| crystal | case | theory | remark | isotropic ¹³⁷Ba hyperfine coupling a [MHz] | anisotropic ¹³⁷Ba hyperfine parameter b (A∥ = a + 2b) [MHz] |
|---|---|---|---|---|---|
| monoclinic HfO2 | tungsten–barium defect pair (W_Hf–Ba_Hf), charge +1, spin 1/2, about C1 symmetry, nucleus: Ba with 8 O at 2.41 to 3.27 Å, part of the defect, 4.43 Å from the atom with the most spin | HSE06 | a lower, rearranged state exists; the isotropic part lacks core polarization | 80.1 | 26.2 |